Calculated properties

* NaLi3C2O6 (C2/m, monoclinic): r2SCAN calculated band gap 4.49 eV
* CdHgBe2S4 (P3m1, trigonal), (11-20) slab, slab thickness = 7.5 Å: PBE0@PBE calculated band gap 3.51 eV
* LaAu3SnAl (P2/m, monoclinic): PBEsol calculated band gap 0.00 eV
* Cs2Na2SiO4 (P-1): HSE06 calculated band gap 4.40 eV
* CoPt (P2/m): r2SCAN calculated band gap 0.00 eV [lab value: CoPt (phase not stated): band gap = 0 eV (metallic, no gap)]
* ZnSiO3 (zinc metasilicate) (C2/m, monoclinic): PW91 calculated band gap 2.60 eV
* SnZnSe2 (R3m), sheet, 3 layers: PBEsol+D3 calculated band gap 0.00 eV
* ScCl3 (R-3), sheet, 4 layers: rVV10 calculated band gap 3.63 eV
* SnSi2CGe2 (P3m1, trigonal), (11-20) slab, slab thickness = 5.7 Å: PBEsol+D3(BJ) (remark: doubtful: the cell's symmetry or starting geometry may have kept it from a lower structure) calculated band gap 0.00 eV
* CdHgSSe (R3m, rhombohedral), (11-20) slab, slab thickness = 4.3 Å: HSE06 calculated band gap 2.42 eV
* Hf2ZrSe6 (R-3), sheet, 1 layer: HSE06@PBE calculated band gap 1.29 eV
* TiNi2Al (Fm-3m): PBEsol calculated band gap 0.00 eV [lab value: band gap = 0 eV (Heusler, a metal, no gap)]